Gd-doped wurtzite Al₀.₇₅Sc₀.₂₅N with Gd on 12.5% of cation sites (fully relaxed, single Al₃₀Sc₁₂Gd₆N₄₈ SQS, single domain) was studied in DFT (LDA) (remark: not checked against measurements), where its piezoelectric constant e33 equals 2.75 C/m², its piezoelectric constant e31 equals -0.80 C/m², its piezoelectric constant e15 equals -0.32 C/m² and its piezoelectric constant e31,f of a clamped film equals -2.64 C/m².